Formula	Symmetry	System	Theory	Remark	Formation energy [eV/atom]	measured
HfTiZr2N4	P2/m	2/2 SL	optB86b-vdW	doubtful: it includes the strain energy of another functional's geometry	-1.95	-
Zn2SSe	P3m1	-	r²SCAN+D3(BJ)	doubtful: it includes the strain energy of another functional's geometry	-0.92	-
HgZnSTe	P3m1	-	GGA-PBEsol	-	-0.32	-
TaNbAsP	Pmn2_1	2/2 SL	GGA-PBE	-	-0.79	-
Mg2CdAs2	P-4m2	-	PBE+D3	-	-0.38	-
CdHg2Zn3Se3S3	Cm	1/1 SL	MACE-MPA-0 (machine-learned potential)	-	-0.49	-
InGa3As2P2	Pm	-	GGA-PBE	doubtful: it includes the strain energy of another functional's geometry	-0.31	-
CoNiCu	P3m1	-	DFT-LDA	doubtful: it includes the strain energy of another functional's geometry	0.06	-
CsAuO	Cmcm	-	GGA-PBEsol	-	-0.84	-
VCrMo2N4	P-3m1	2 + 2 superlattice	GGA-PBE	doubtful	-0.61	-
cubic barium stannate	Pm-3m	-	GGA-PBEsol	-	-2.31	-
SrFeO2	P4/mmm	-	GGA-PBEsol	-	-2.03	-
NaBiTeSe	P3m1	3/3 SL	GGA-PBE	-	-0.49	-
Ti2NbVSi3Pd	Pmmm	2 + 2 superlattice	GGA-PBEsol	-	-0.54	-
RbO	Immm	-	GGA-PBE	doubtful: it includes the strain energy of another functional's geometry	-0.94	formation enthalpy -118.1 kcal/mol for Rb2O2
MgFeS2O8	C2/m	1/1 SL	TPSS	doubtful: it includes the strain energy of another functional's geometry	-1.56	-
LuAuGe	P6_3mc	-	rev-vdW-DF2	-	-0.77	-
Zn2PI	R3m	-	SevenNet-l3i5 (machine-learned potential)	-	-0.40	-
W4GeSi7	Imm2	-	GGA-PBE	doubtful: it includes the strain energy of another functional's geometry	-0.27	-
SnGe3Te2Se2	Pm	-	SCAN	doubtful: it includes the strain energy of another functional's geometry	-0.09	-
Ge2TeS3	C2	-	PET-MAD-S 1.6+D3(BJ) (machine-learned potential)	-	-0.36	-
NaAgO	P-42m	2 + 2 superlattice	r2SCAN meta-GGA	-	-0.72	-
HfZrCr2C2N2	P3m1	2 + 2 superlattice	MACE-MPA-0 (machine-learned potential)	-	-0.45	-
Pb2HfZrO6	P4mm	2/2 SL	GGA-PBEsol	-	-2.61	-
Mg3Zn3SSe5	Cm	2/2 SL	r2SCAN meta-GGA	-	-1.17	-
TaNbCN	P3m1	-	GGA-PBEsol	-	-0.84	-
PdPtNi2Ge4	Pm	2 + 2 superlattice	GGA-PBEsol	doubtful: it includes the strain energy of another functional's geometry	-0.42	-
NbTaSi4	F222	-	WC	doubtful: it includes the strain energy of another functional's geometry	-0.55	-
GaAlSbAs	Pm	1/1 SL	LAK	doubtful: it includes the strain energy of another functional's geometry	-0.36	-
In2AlGaO6	P-6m2	1/1 SL	MACE-MPA-0+D3(BJ) (machine-learned potential)	-	-2.23	-
TiNbCrN3	P-3m1	-	DFT-LDA	-	-1.35	-
CaMgAsI	Pmm2	-	GGA-PBEsol	-	-0.90	-